Simulation summary

Crystal	Case	Functional	Remark	Carbon-13 contact hyperfine coupling [MHz]	b(¹³C) (where A∥ = a + 2b) [MHz]	Voronoi atomic spin population ρ [electrons]	s-orbital spin population in the atom's PAW sphere [electrons]	PAW-sphere p spin population of the atom [electrons]
diamond (carbon)	point defect Pt_C, charge -2, spin 1, about C3v symmetry, nucleus: C with 3 C at 1.47 to 1.50 Å and 1 Pt at 1.89 Å, 1.89 Å from the atom with the most spin, mean of 3 alike	HSE06	the ground state is unsure	12.6	13.4	0.224	0.008	0.143